Calculated properties

hexagonal Hf2 Ir1 Ta3 [P6₃/mmc] was studied in r2SCAN, where its ηQ(Ta) equals 0.81.
MgHf2Co2Ir2Al [P-4m2] was studied in r2SCAN, where its ηQ(Co) equals 0.27.
Within r2SCAN, orthorhombic Ag1 Al2 Au5 [Immm] is found to have a ηQ(Ag) of 0.07.
Within r2SCAN, orthorhombic Au1 Rh1 Ta2 [Pmmm] is found to have a ηQ(Ta) of 0.50.
Within r2SCAN, rhombohedral Ca4 N8 Pu3 Zr1 [R3̄m] is found to have a ηQ(Zr) of 0.00.
tetragonal Ba1 Ca1 Mg2 Rh1 [P4/mmm] was studied in r2SCAN, where its ηQ(Ba) equals 0.04.
orthorhombic Au1 Ta2 [Fmmm] was studied in r2SCAN, where its ηQ(Ta) equals 0.29, its Vzz(Au) equals -26.7 ×10²¹ V/m² and its ηQ(Au) equals 0.46.
orthorhombic Cr1 Ir1 Rh1 W1 [Pmmm] was studied in r2SCAN, where its ηQ(W) equals 0.58 and its ηQ(Cr) equals 0.31.